Calculated properties

| crystal | system | functional | remark | result |
|---|---|---|---|---|
| interstitially incorporated Ta in amorphous W39Si23N38 | optimized from starting points in the largest free-volume pockets, avg. over sites | RPBE on r2SCAN geometries | not checked against measurements; a learned potential made the glass; the glass settled further at some sites | solution energy relative to bulk Ta -0.33 eV |
| intermediate in the aqueous oxidation of the Ge-Ge bond of Ge(OGeH3)(GeH3)2-GeH3 (a cluster model of germanium under its native oxide) by HO2⁻ | 3 further explicit waters, etchant at 1 mol/L, multistep oxidation; at this point: adduct | B3LYP-D4/C-PCM | - | Ge(central)–Ge(leaving) bond length 2.443 Å |